Relaxed structures from a DFT study of Si at the Σ7 (111) twist grain boundary in fcc Cu

They can include metastable forms and reference structures, such as a clean host or a free molecule. Learned potentials proposed many of the starting structures, and made any amorphous part.

A periodic cell (Cu272Si), relaxed in r2SCAN with the first 42 atoms held:
273
Lattice="10.0342 5.7932 0 -10.0342 5.7932 0 0.9193 1.8469 27.0566" pbc="T T T"
Cu -2.649 2.04 0.041
Cu -4.966 2.892 0.038
Cu 1.723 2.892 0.038
Cu -0.711 3.716 0.015
Cu 5.978 3.716 0.015
Cu -7.898 6.226 0.034
Cu -1.209 6.226 0.034
Cu 5.481 6.226 0.034
Cu -5.994 7.833 0.041
Cu 0.696 7.833 0.041
Cu -1.621 8.685 0.038
Cu 2.634 9.509 0.015
Cu -0.296 1.278 0.087
Cu -3.052 4.601 0.088
Cu 3.637 4.601 0.088
Cu -5.489 5.315 0.107
Cu 1.201 5.315 0.107
Cu 7.89 5.315 0.107
Cu -3.64 7.071 0.087
Cu 3.049 7.071 0.087
Cu 0.293 10.394 0.088
Cu 1.228 2.668 24.914
Cu -2.705 5.989 24.91
Cu 3.984 5.988 24.91
Cu -4.551 7.746 24.891
Cu 2.138 7.746 24.891
Cu 8.828 7.746 24.891
Cu -2.117 8.461 24.914
Cu 4.572 8.461 24.914
Cu 0.64 11.782 24.91
Cu 3.565 3.552 24.982
Cu -0.69 4.374 24.962
Cu -5.063 5.232 24.956
Cu 1.626 5.232 24.956
Cu -6.964 6.836 24.963
Cu -0.274 6.836 24.963
Cu 6.415 6.836 24.963
Cu 0.22 9.345 24.982
Cu 6.91 9.345 24.982
Cu -4.034 10.167 24.962
Cu 2.655 10.167 24.962
Cu -1.718 11.024 24.956
Cu 2.63 1.786 2.121
Cu 0.248 2.632 2.112
Cu -2.142 3.435 2.109
Cu 4.548 3.435 2.109
Cu -4.524 4.266 2.135
Cu 2.165 4.266 2.136
Cu -6.942 5.098 2.115
Cu -0.253 5.097 2.115
Cu 6.436 5.097 2.115
Cu -9.319 5.943 2.13
Cu -2.629 5.943 2.131
Cu 4.06 5.942 2.131
Cu -5.024 6.751 2.133
Cu 1.665 6.75 2.134
Cu 8.354 6.751 2.134
Cu -0.715 7.58 2.121
Cu 5.974 7.58 2.121
Cu -3.097 8.426 2.112
Cu 3.592 8.425 2.112
Cu 1.203 9.229 2.109
Cu -1.18 10.059 2.134
Cu 1.193 1.516 4.184
Cu -1.193 2.339 4.182
Cu -3.581 3.162 4.186
Cu 3.109 3.162 4.186
Cu -5.975 3.997 4.184
Cu 0.715 3.997 4.184
Cu -1.677 4.819 4.18
Cu 5.013 4.819 4.182
Cu -4.062 5.649 4.191
Cu 2.627 5.649 4.192
Cu 9.316 5.649 4.19
Cu -6.455 6.474 4.186
Cu 0.235 6.473 4.186
Cu 6.924 6.473 4.186
Cu -2.152 7.309 4.185
Cu 4.537 7.309 4.185
Cu -4.538 8.132 4.182
Cu 2.151 8.133 4.182
Cu -0.236 8.956 4.185
Cu -2.63 9.789 4.183
Cu 1.667 10.614 4.181
Cu -0.245 1.234 6.246
Cu 1.666 2.888 6.248
Cu -0.724 3.718 6.246
Cu -3.112 4.542 6.247
Cu 3.577 4.541 6.248
Cu -5.5 5.372 6.25
Cu -7.891 6.199 6.245
Cu -1.201 6.198 6.245
Cu 5.489 6.197 6.247
Cu -3.59 7.028 6.249
Cu 3.1 7.028 6.249
Cu -5.978 7.852 6.25
Cu 0.711 7.852 6.249
Cu 7.4 7.852 6.248
Cu -1.679 8.681 6.248
Cu 5.009 8.682 6.248
Cu -4.068 9.509 6.248
Cu 2.62 9.51 6.247
Cu 0.232 10.335 6.247
Cu 1.19 5.371 6.251
Cu 7.878 5.37 6.25
Cu 0.222 2.613 8.309
Cu -2.165 3.436 8.311
Cu 4.526 3.436 8.314
Cu -4.551 4.26 8.31
Cu 2.14 4.26 8.312
Cu -6.935 5.096 8.308
Cu -0.246 5.096 8.31
Cu 6.444 5.092 8.313
Cu -2.639 5.922 8.305
Cu 4.05 5.919 8.306
Cu -5.025 6.749 8.316
Cu 8.352 6.75 8.311
Cu 1.664 6.75 8.318
Cu -7.418 7.573 8.312
Cu -0.728 7.571 8.312
Cu 5.96 7.573 8.31
Cu -3.12 8.406 8.314
Cu 3.566 8.407 8.314
Cu 1.179 9.229 8.314
Cu -1.206 10.052 8.312
Cu 0.704 11.714 8.301
Cu 1.166 1.511 10.359
Cu -1.218 2.341 10.383
Cu -3.608 3.143 10.381
Cu 3.085 3.145 10.385
Cu 0.703 3.988 10.375
Cu -1.679 4.815 10.354
Cu 5.013 4.819 10.363
Cu -4.072 5.628 10.364
Cu 2.616 5.628 10.367
Cu -6.448 6.473 10.382
Cu 0.242 6.474 10.384
Cu 6.925 6.473 10.376
Cu -2.177 7.308 10.368
Cu 4.508 7.304 10.362
Cu -4.56 8.135 10.386
Cu 2.123 8.137 10.397
Cu -0.264 8.936 10.388
Cu -2.637 9.778 10.389
Cu 4.048 9.785 10.377
Cu 1.67 10.614 10.353
Cu -0.732 11.425 10.357
Cu -3.065 4.494 12.405
Cu 3.631 4.496 12.408
Cu -1.22 6.225 12.369
Cu -7.908 6.255 12.389
Cu 5.471 6.254 12.389
Cu -3.661 6.966 12.408
Cu 3.033 6.972 12.413
Cu 9.724 6.978 12.407
Cu 0.282 10.318 12.379
Cu 1.615 2.88 12.458
Cu -0.704 3.735 12.452
Cu -5.496 5.342 12.463
Cu 1.202 5.337 12.463
Cu 7.878 5.351 12.45
Cu -5.991 7.852 12.482
Cu 0.684 7.858 12.501
Cu 7.386 7.854 12.478
Cu -1.72 8.664 12.505
Cu 4.953 8.675 12.461
Cu -4.048 9.526 12.454
Cu 2.636 9.536 12.457
Cu 0.293 1.62 14.639
Cu 2.647 2.392 14.596
Cu -1.73 3.247 14.589
Cu 0.701 4.06 14.569
Cu -3.64 4.952 14.642
Cu 3.036 4.96 14.638
Cu -5.468 6.587 14.587
Cu 1.181 6.578 14.595
Cu 7.898 6.581 14.587
Cu -3.027 7.436 14.632
Cu 3.626 7.426 14.644
Si -0.696 8.181 14.615
Cu 5.985 8.182 14.596
Cu -5.072 9.043 14.59
Cu 1.599 9.036 14.596
Cu -2.631 9.871 14.571
Cu 4.048 9.861 14.573
Cu -0.288 10.738 14.632
Cu -1.204 5.672 14.659
Cu 5.482 5.668 14.662
Cu 2.15 11.462 14.661
Cu -0.259 2.986 16.666
Cu 2.136 3.796 16.664
Cu -2.175 4.623 16.694
Cu 4.515 4.628 16.689
Cu 0.248 5.439 16.687
Cu -6.44 5.46 16.672
Cu 6.935 5.46 16.672
Cu -4.064 6.304 16.682
Cu 2.621 6.304 16.688
Cu 9.31 6.302 16.683
Cu -8.363 7.116 16.689
Cu -1.668 7.11 16.685
Cu 5.016 7.111 16.69
Cu -5.983 7.939 16.674
Cu 0.704 7.941 16.676
Cu 7.394 7.943 16.677
Cu -3.613 8.789 16.675
Cu 3.089 8.787 16.671
Cu -1.205 9.589 16.657
Cu 5.477 9.588 16.667
Cu 1.183 10.435 16.703
Cu 1.178 2.709 18.739
Cu -3.124 3.53 18.749
Cu 3.568 3.53 18.745
Cu -0.731 4.361 18.747
Cu 5.963 4.365 18.745
Cu -5.024 5.188 18.74
Cu 1.666 5.188 18.746
Cu -2.638 6.018 18.746
Cu 4.051 6.016 18.75
Cu -6.939 6.841 18.745
Cu -0.249 6.842 18.748
Cu 6.44 6.843 18.746
Cu -4.552 7.675 18.743
Cu 2.136 7.676 18.74
Cu 8.825 7.676 18.741
Cu -2.163 8.502 18.737
Cu 4.525 8.5 18.741
Cu 0.223 9.324 18.748
Cu 2.618 10.156 18.747
Cu -1.679 10.98 18.737
Cu 0.704 11.813 18.752
Cu -1.69 3.258 20.812
Cu 0.704 4.092 20.809
Cu -3.597 4.916 20.812
Cu 3.093 4.914 20.815
Cu -1.211 5.74 20.813
Cu 5.479 5.74 20.813
Cu -5.513 6.573 20.807
Cu 1.176 6.574 20.809
Cu 7.866 6.573 20.806
Cu -3.121 7.4 20.803
Cu 3.567 7.399 20.803
Cu 10.256 7.401 20.805
Cu -7.426 8.227 20.811
Cu -0.737 8.227 20.817
Cu 5.952 8.227 20.813
Cu -5.033 9.053 20.81
Cu 1.655 9.051 20.812
Cu -2.638 9.885 20.807
Cu 4.051 9.885 20.808
Cu -0.252 10.708 20.815
Cu 2.134 11.532 20.812
Cu -0.243 2.997 22.862
Cu 2.139 3.826 22.888
Cu -2.161 4.629 22.885
Cu 4.529 4.63 22.886
Cu 0.22 5.475 22.877
Cu 6.91 5.476 22.876
Cu -4.088 6.305 22.863
Cu 2.601 6.304 22.863
Cu -8.382 7.114 22.867
Cu -1.693 7.113 22.869
Cu 4.996 7.114 22.867
Cu -6.006 7.958 22.88
Cu 0.684 7.957 22.883
Cu 7.373 7.957 22.88
Cu -3.588 8.79 22.861
Cu 3.102 8.789 22.861
Cu -1.206 9.62 22.889
Cu 5.484 9.62 22.887
Cu 1.185 10.423 22.886
Cu 3.565 11.268 22.876
Cu -0.743 12.098 22.863

A periodic cell (Cu272Si), relaxed in r2SCAN with the first 42 atoms held:
273
Lattice="10.0342 5.7932 0 -10.0342 5.7932 0 0.9193 1.8469 27.0566" pbc="T T T"
Cu -2.649 2.04 0.041
Cu -4.966 2.892 0.038
Cu 1.723 2.892 0.038
Cu -0.711 3.716 0.015
Cu 5.978 3.716 0.015
Cu -7.898 6.226 0.034
Cu -1.209 6.226 0.034
Cu 5.481 6.226 0.034
Cu -5.994 7.833 0.041
Cu 0.696 7.833 0.041
Cu -1.621 8.685 0.038
Cu 2.634 9.509 0.015
Cu -0.296 1.278 0.087
Cu -3.052 4.601 0.088
Cu 3.637 4.601 0.088
Cu -5.489 5.315 0.107
Cu 1.201 5.315 0.107
Cu 7.89 5.315 0.107
Cu -3.64 7.071 0.087
Cu 3.049 7.071 0.087
Cu 0.293 10.394 0.088
Cu 1.228 2.668 24.914
Cu -2.705 5.989 24.91
Cu 3.984 5.988 24.91
Cu -4.551 7.746 24.891
Cu 2.138 7.746 24.891
Cu 8.828 7.746 24.891
Cu -2.117 8.461 24.914
Cu 4.572 8.461 24.914
Cu 0.64 11.782 24.91
Cu 3.565 3.552 24.982
Cu -0.69 4.374 24.962
Cu -5.063 5.232 24.956
Cu 1.626 5.232 24.956
Cu -6.964 6.836 24.963
Cu -0.274 6.836 24.963
Cu 6.415 6.836 24.963
Cu 0.22 9.345 24.982
Cu 6.91 9.345 24.982
Cu -4.034 10.167 24.962
Cu 2.655 10.167 24.962
Cu -1.718 11.024 24.956
Cu 2.631 1.786 2.12
Cu 0.249 2.632 2.112
Cu -2.14 3.436 2.11
Cu 4.549 3.435 2.109
Cu -4.523 4.266 2.136
Cu 2.167 4.265 2.136
Cu -6.941 5.098 2.116
Cu -0.252 5.097 2.115
Cu 6.438 5.098 2.115
Cu -9.317 5.943 2.131
Cu -2.627 5.942 2.131
Cu 4.062 5.942 2.131
Cu -5.023 6.75 2.133
Cu 1.667 6.75 2.134
Cu 8.355 6.75 2.134
Cu -0.713 7.58 2.12
Cu 5.976 7.58 2.121
Cu -3.096 8.425 2.112
Cu 3.594 8.425 2.113
Cu 1.205 9.229 2.109
Cu -1.178 10.059 2.135
Cu 1.197 1.516 4.185
Cu -1.19 2.339 4.182
Cu -3.577 3.163 4.187
Cu 3.112 3.162 4.186
Cu -5.971 3.997 4.185
Cu 0.719 3.997 4.184
Cu -1.674 4.82 4.182
Cu 5.016 4.819 4.182
Cu -4.059 5.649 4.192
Cu 2.63 5.649 4.191
Cu 9.319 5.649 4.191
Cu -6.452 6.474 4.186
Cu 0.238 6.474 4.186
Cu 6.927 6.474 4.187
Cu -2.148 7.309 4.183
Cu 4.542 7.309 4.185
Cu -4.535 8.132 4.182
Cu 2.154 8.133 4.182
Cu -0.232 8.957 4.185
Cu -2.627 9.79 4.183
Cu 1.671 10.613 4.182
Cu -0.24 1.235 6.248
Cu 1.671 2.888 6.25
Cu -0.719 3.716 6.246
Cu 3.581 4.541 6.248
Cu -7.885 6.199 6.246
Cu -1.197 6.199 6.247
Cu 5.493 6.197 6.247
Cu -3.584 7.028 6.248
Cu 3.106 7.028 6.247
Cu -5.972 7.852 6.25
Cu 7.406 7.853 6.249
Cu -1.674 8.681 6.245
Cu 5.016 8.681 6.247
Cu -4.063 9.51 6.246
Cu 2.624 9.51 6.249
Cu 0.237 10.335 6.249
Cu -3.107 4.543 6.251
Cu -5.496 5.37 6.251
Cu 1.194 5.371 6.251
Cu 7.883 5.371 6.251
Cu 0.715 7.853 6.25
Cu 0.23 2.613 8.312
Cu -2.157 3.438 8.316
Cu 4.531 3.439 8.311
Cu -4.543 4.26 8.311
Cu 2.145 4.262 8.314
Cu -6.929 5.095 8.312
Cu -0.241 5.094 8.309
Cu 6.451 5.095 8.314
Cu -2.632 5.923 8.31
Cu 4.057 5.922 8.305
Cu -5.018 6.747 8.313
Cu 1.673 6.751 8.313
Cu 8.36 6.752 8.313
Cu -7.408 7.574 8.314
Cu -0.721 7.574 8.315
Cu 5.969 7.575 8.311
Cu -3.114 8.407 8.31
Cu 3.576 8.408 8.311
Cu 1.185 9.231 8.319
Cu -1.199 10.055 8.313
Cu 0.715 11.715 8.304
Cu 1.178 1.514 10.364
Cu -1.209 2.348 10.39
Cu -3.598 3.144 10.385
Cu 3.09 3.148 10.388
Cu 0.709 3.988 10.379
Cu -1.671 4.825 10.368
Cu 5.021 4.82 10.362
Cu -4.068 5.625 10.366
Cu 2.628 5.627 10.369
Cu -6.447 6.468 10.385
Cu 0.257 6.46 10.374
Cu 6.937 6.476 10.379
Cu -2.174 7.308 10.369
Cu 4.519 7.305 10.362
Cu -4.573 8.129 10.374
Cu 2.138 8.134 10.387
Cu -0.257 8.939 10.392
Cu -2.632 9.782 10.379
Cu 4.056 9.783 10.378
Cu 1.672 10.609 10.367
Cu -0.714 11.439 10.357
Cu -3.053 4.501 12.409
Cu 3.648 4.491 12.413
Cu -7.911 6.246 12.393
Cu 5.486 6.249 12.389
Cu -1.21 6.286 12.404
Cu -3.643 6.974 12.41
Cu 3.048 6.968 12.41
Cu 9.729 6.979 12.412
Si -1.738 8.677 12.439
Cu 0.272 10.288 12.418
Cu 1.615 2.882 12.462
Cu -0.701 3.757 12.459
Cu -5.486 5.341 12.465
Cu 1.209 5.343 12.464
Cu 7.897 5.33 12.456
Cu -5.991 7.843 12.482
Cu 0.713 7.859 12.477
Cu 7.396 7.852 12.48
Cu 4.963 8.673 12.461
Cu -4.033 9.509 12.451
Cu 2.643 9.532 12.457
Cu -0.719 8.187 14.548
Cu 0.285 1.632 14.645
Cu 2.637 2.389 14.599
Cu -1.732 3.238 14.591
Cu 0.704 4.066 14.571
Cu -3.649 4.943 14.644
Cu 3.041 4.953 14.64
Cu -5.49 6.577 14.591
Cu 1.194 6.575 14.591
Cu 7.892 6.575 14.587
Cu 3.631 7.421 14.644
Cu 5.985 8.178 14.598
Cu -5.085 9.039 14.589
Cu 1.623 9.035 14.6
Cu -2.631 9.852 14.556
Cu 4.049 9.857 14.573
Cu -1.212 5.65 14.668
Cu 5.482 5.662 14.661
Cu -3.076 7.407 14.66
Cu -0.279 10.762 14.663
Cu 2.141 11.46 14.665
Cu -0.259 2.992 16.669
Cu 2.132 3.794 16.666
Cu -2.177 4.622 16.696
Cu 4.515 4.622 16.692
Cu -6.446 5.453 16.675
Cu 0.243 5.456 16.675
Cu 6.936 5.452 16.665
Cu -4.072 6.297 16.692
Cu 2.618 6.3 16.686
Cu 9.307 6.304 16.694
Cu -8.366 7.108 16.692
Cu -1.673 7.111 16.684
Cu 5.014 7.106 16.691
Cu -5.985 7.937 16.678
Cu 0.698 7.939 16.664
Cu 7.394 7.938 16.677
Cu -3.602 8.785 16.664
Cu 3.089 8.781 16.672
Cu -1.213 9.583 16.659
Cu 5.476 9.583 16.669
Cu 1.173 10.415 16.699
Cu 1.178 2.705 18.74
Cu -3.124 3.527 18.749
Cu 3.566 3.528 18.746
Cu -0.73 4.36 18.744
Cu 5.961 4.361 18.741
Cu -5.026 5.185 18.743
Cu 1.663 5.186 18.742
Cu -2.64 6.015 18.75
Cu 4.048 6.013 18.75
Cu -6.94 6.838 18.747
Cu -0.251 6.84 18.744
Cu 6.44 6.838 18.744
Cu -4.553 7.675 18.741
Cu 2.134 7.673 18.738
Cu 8.825 7.675 18.745
Cu -2.166 8.497 18.74
Cu 4.524 8.496 18.742
Cu 0.22 9.319 18.745
Cu 2.616 10.152 18.745
Cu -1.681 10.977 18.74
Cu 0.703 11.806 18.752
Cu -1.691 3.257 20.812
Cu 0.704 4.091 20.808
Cu -3.598 4.913 20.814
Cu 3.091 4.913 20.814
Cu -1.212 5.737 20.811
Cu 5.478 5.737 20.811
Cu -5.514 6.572 20.807
Cu 1.174 6.572 20.807
Cu 7.864 6.571 20.807
Cu -3.124 7.398 20.805
Cu 3.565 7.397 20.803
Cu 10.255 7.398 20.805
Cu -7.428 8.225 20.812
Cu -0.738 8.224 20.812
Cu 5.952 8.224 20.813
Cu 1.654 9.05 20.81
Cu -5.035 9.051 20.81
Cu -2.641 9.883 20.807
Cu 4.049 9.883 20.808
Cu -0.254 10.705 20.815
Cu 2.133 11.53 20.812
Cu -0.244 2.996 22.862
Cu 2.138 3.826 22.888
Cu -2.162 4.629 22.886
Cu 4.528 4.628 22.885
Cu 0.22 5.474 22.876
Cu 6.909 5.473 22.876
Cu -4.089 6.303 22.864
Cu 2.6 6.303 22.862
Cu -8.383 7.112 22.867
Cu -1.694 7.112 22.867
Cu 4.995 7.112 22.867
Cu -6.006 7.956 22.881
Cu 0.683 7.956 22.881
Cu 7.372 7.956 22.881
Cu -3.589 8.789 22.862
Cu 3.101 8.789 22.861
Cu -1.207 9.618 22.888
Cu 5.483 9.618 22.887
Cu 1.184 10.421 22.886
Cu 3.565 11.267 22.876
Cu -0.744 12.096 22.863

A periodic cell (Cu272Si), relaxed in r2SCAN with the first 42 atoms held:
273
Lattice="10.0342 5.7932 0 -10.0342 5.7932 0 0.9193 1.8469 27.0566" pbc="T T T"
Cu -2.649 2.04 0.041
Cu -4.966 2.892 0.038
Cu 1.723 2.892 0.038
Cu -0.711 3.716 0.015
Cu 5.978 3.716 0.015
Cu -7.898 6.226 0.034
Cu -1.209 6.226 0.034
Cu 5.481 6.226 0.034
Cu -5.994 7.833 0.041
Cu 0.696 7.833 0.041
Cu -1.621 8.685 0.038
Cu 2.634 9.509 0.015
Cu -0.296 1.278 0.087
Cu -3.052 4.601 0.088
Cu 3.637 4.601 0.088
Cu -5.489 5.315 0.107
Cu 1.201 5.315 0.107
Cu 7.89 5.315 0.107
Cu -3.64 7.071 0.087
Cu 3.049 7.071 0.087
Cu 0.293 10.394 0.088
Cu 1.228 2.668 24.914
Cu -2.705 5.989 24.91
Cu 3.984 5.988 24.91
Cu -4.551 7.746 24.891
Cu 2.138 7.746 24.891
Cu 8.828 7.746 24.891
Cu -2.117 8.461 24.914
Cu 4.572 8.461 24.914
Cu 0.64 11.782 24.91
Cu 3.565 3.552 24.982
Cu -0.69 4.374 24.962
Cu -5.063 5.232 24.956
Cu 1.626 5.232 24.956
Cu -6.964 6.836 24.963
Cu -0.274 6.836 24.963
Cu 6.415 6.836 24.963
Cu 0.22 9.345 24.982
Cu 6.91 9.345 24.982
Cu -4.034 10.167 24.962
Cu 2.655 10.167 24.962
Cu -1.718 11.024 24.956
Cu 2.636 1.782 2.12
Cu 0.253 2.627 2.112
Cu -2.136 3.431 2.109
Cu 4.554 3.431 2.109
Cu -4.518 4.261 2.136
Cu 2.171 4.261 2.135
Cu -6.936 5.093 2.115
Cu -0.247 5.093 2.116
Cu 6.442 5.093 2.116
Cu -9.312 5.939 2.13
Cu -2.623 5.938 2.131
Cu 4.067 5.938 2.131
Cu -5.018 6.746 2.134
Cu 1.671 6.745 2.133
Cu 8.36 6.746 2.133
Cu -0.709 7.575 2.12
Cu 5.981 7.575 2.121
Cu -3.091 8.421 2.112
Cu 3.599 8.42 2.112
Cu 1.21 9.224 2.108
Cu -1.174 10.054 2.134
Cu 1.205 1.508 4.184
Cu -1.182 2.331 4.182
Cu -3.568 3.154 4.186
Cu 3.121 3.154 4.186
Cu -5.962 3.988 4.184
Cu 0.727 3.988 4.185
Cu -1.665 4.811 4.182
Cu 5.025 4.811 4.182
Cu -4.05 5.641 4.192
Cu 2.639 5.64 4.191
Cu 9.328 5.641 4.189
Cu -6.443 6.466 4.186
Cu 0.247 6.465 4.186
Cu 6.936 6.465 4.187
Cu -2.139 7.3 4.184
Cu 4.55 7.3 4.185
Cu -4.526 8.124 4.183
Cu 2.164 8.123 4.181
Cu -0.224 8.947 4.183
Cu -2.618 9.781 4.184
Cu 1.68 10.605 4.179
Cu -0.227 1.222 6.246
Cu 1.684 2.875 6.249
Cu -0.707 3.704 6.246
Cu -3.093 4.528 6.249
Cu 3.595 4.528 6.25
Cu 7.897 5.358 6.25
Cu -7.873 6.186 6.244
Cu -1.183 6.186 6.247
Cu 5.505 6.185 6.246
Cu -3.57 7.015 6.249
Cu 3.118 7.015 6.248
Cu 0.729 7.84 6.248
Cu -1.66 8.668 6.247
Cu 5.03 8.669 6.248
Cu -4.05 9.497 6.248
Cu 2.638 9.498 6.245
Cu 0.25 10.322 6.242
Cu -5.483 5.359 6.251
Cu 1.207 5.357 6.25
Cu -5.959 7.84 6.25
Cu 7.419 7.839 6.25
Cu 0.246 2.598 8.31
Cu -2.14 3.42 8.317
Cu 4.551 3.421 8.317
Cu -4.525 4.246 8.312
Cu 2.163 4.243 8.314
Cu -6.913 5.08 8.312
Cu -0.224 5.078 8.31
Cu 6.465 5.08 8.309
Cu -2.613 5.903 8.306
Cu 4.074 5.904 8.307
Cu -4.998 6.733 8.316
Cu 1.688 6.731 8.312
Cu 8.379 6.733 8.316
Cu -7.391 7.557 8.312
Cu -0.702 7.559 8.315
Cu 5.986 7.558 8.313
Cu -3.096 8.389 8.311
Cu 3.594 8.392 8.309
Cu 1.204 9.214 8.312
Cu -1.182 10.037 8.309
Cu 0.73 11.698 8.3
Cu 1.2 1.506 10.355
Cu -1.187 2.319 10.393
Cu -3.579 3.127 10.388
Cu 3.116 3.127 10.389
Cu 0.729 3.975 10.378
Cu -1.65 4.795 10.366
Cu 5.036 4.801 10.367
Cu -4.041 5.607 10.368
Cu 2.643 5.604 10.37
Cu -6.418 6.452 10.382
Cu 0.268 6.453 10.379
Cu 6.961 6.454 10.38
Cu -2.148 7.282 10.364
Cu 4.544 7.284 10.364
Cu -4.534 8.111 10.391
Cu 2.169 8.1 10.376
Cu -0.236 8.921 10.39
Cu -2.631 9.762 10.371
Cu 4.076 9.765 10.376
Cu 1.694 10.595 10.36
Cu -0.701 11.401 10.361
Cu -3.031 4.474 12.418
Cu 3.658 4.476 12.42
Cu -7.876 6.222 12.392
Cu -1.171 6.226 12.386
Cu 5.525 6.224 12.387
Cu -3.61 6.944 12.41
Cu 3.077 6.943 12.411
Cu 9.772 6.921 12.417
Si 0.318 10.268 12.353
Cu 1.633 2.866 12.459
Cu -0.678 3.7 12.458
Cu -5.459 5.325 12.465
Cu 1.226 5.333 12.464
Cu 7.927 5.313 12.468
Cu -5.971 7.83 12.483
Cu 7.418 7.833 12.481
Cu 0.725 7.858 12.486
Cu -1.701 8.659 12.466
Cu 4.969 8.656 12.459
Cu -4.027 9.495 12.457
Cu 2.651 9.514 12.457
Cu -0.312 10.756 14.541
Cu 0.259 1.671 14.65
Cu 2.626 2.408 14.602
Cu -1.752 3.264 14.59
Cu 0.683 4.09 14.573
Cu -3.666 4.969 14.635
Cu 3.02 4.97 14.635
Cu -5.513 6.586 14.592
Cu 1.175 6.585 14.591
Cu 7.855 6.589 14.598
Cu -3.093 7.448 14.648
Cu 3.596 7.455 14.645
Cu -0.73 8.178 14.623
Cu 5.968 8.2 14.601
Cu -5.1 9.058 14.591
Cu 1.594 9.056 14.605
Cu -2.678 9.879 14.582
Cu 4.031 9.88 14.576
Cu -1.243 5.688 14.668
Cu 5.439 5.693 14.668
Cu 2.12 11.501 14.691
Cu -1.226 9.611 16.645
Cu -0.279 3.009 16.674
Cu 2.112 3.812 16.666
Cu -2.195 4.638 16.695
Cu 4.494 4.638 16.693
Cu -6.465 5.471 16.682
Cu 0.221 5.473 16.676
Cu 6.909 5.471 16.676
Cu -4.09 6.312 16.687
Cu 2.6 6.316 16.686
Cu 9.294 6.304 16.659
Cu -8.387 7.13 16.698
Cu -1.7 7.124 16.7
Cu 4.993 7.127 16.692
Cu -6.003 7.952 16.679
Cu 0.687 7.953 16.682
Cu 7.377 7.952 16.68
Cu -3.624 8.799 16.675
Cu 3.067 8.803 16.674
Cu 5.46 9.603 16.668
Cu 1.143 10.434 16.686
Cu 1.164 2.718 18.743
Cu -3.137 3.54 18.749
Cu 3.551 3.54 18.747
Cu -0.745 4.373 18.747
Cu 5.945 4.373 18.745
Cu -5.041 5.197 18.744
Cu 1.648 5.199 18.742
Cu -6.955 6.851 18.749
Cu -0.266 6.852 18.749
Cu 6.424 6.852 18.747
Cu -4.567 7.685 18.744
Cu 2.122 7.686 18.744
Cu 8.813 7.681 18.736
Cu -2.178 8.515 18.737
Cu 4.508 8.511 18.741
Cu 0.205 9.333 18.746
Cu 2.597 10.167 18.745
Cu -1.694 10.992 18.734
Cu 0.687 11.819 18.747
Cu -2.657 6.025 18.752
Cu 4.033 6.026 18.751
Cu -1.7 3.264 20.81
Cu 0.694 4.099 20.808
Cu -3.609 4.921 20.816
Cu 3.081 4.922 20.815
Cu -1.222 5.746 20.813
Cu 5.468 5.746 20.812
Cu -5.525 6.58 20.809
Cu 1.164 6.58 20.809
Cu 7.855 6.58 20.806
Cu -3.132 7.407 20.803
Cu 3.556 7.406 20.805
Cu 10.245 7.406 20.804
Cu -7.437 8.234 20.813
Cu -0.748 8.234 20.813
Cu 5.941 8.234 20.813
Cu -5.045 9.059 20.811
Cu 1.644 9.059 20.812
Cu -2.65 9.893 20.806
Cu 4.038 9.892 20.808
Cu -0.264 10.715 20.812
Cu 2.122 11.539 20.813
Cu -0.249 3 22.862
Cu 2.133 3.83 22.888
Cu -2.166 4.632 22.884
Cu 4.523 4.633 22.886
Cu 0.214 5.478 22.876
Cu 6.905 5.478 22.876
Cu -4.093 6.308 22.863
Cu 2.595 6.308 22.863
Cu -8.388 7.116 22.867
Cu -1.699 7.116 22.868
Cu 4.99 7.117 22.867
Cu -6.012 7.96 22.881
Cu 0.678 7.961 22.881
Cu 7.368 7.96 22.881
Cu -3.593 8.793 22.861
Cu 3.096 8.793 22.862
Cu -1.212 9.623 22.887
Cu 5.477 9.623 22.888
Cu 1.178 10.426 22.886
Cu 3.559 11.271 22.877
Cu -0.749 12.1 22.863
